Calculated properties

According to r²SCAN+rVV10, Mn5Sb3O16 (P-1) has a magnetic moment of 0.75 Bohr magnetons per atom.